When Tl2ClI (Amm2) (-2.4% biaxial strain in the (001) plane) is calculated with rev-vdW-DF2, the volume per atom is 34.2 Å^3/atom. When In3GaSe2S2 (P3m1) is calculated with PBE+D3(BJ), the volume per atom is 26.6 Å^3/atom. We ran PBEsol+D3(BJ) on SnGe (Pmma) (at 6 GPa) and found that its volume per atom is 25.4 Å^3/atom. We ran GGA-PBE on In2PAs (P-4m2) (-1% biaxial strain in the (110) plane) and found that its volume per atom is 27.8 Å^3/atom.